Simulation summary

[LDA (VWN)] orthorhombic Zr6Ta3IrRh2 in Cmmm, #65 (remark: doubtful: it includes the strain energy of another functional's geometry): energy of mixing from Zr2TaRh and Zr2TaIr in the P4/mmm structure = -4.158 meV/atom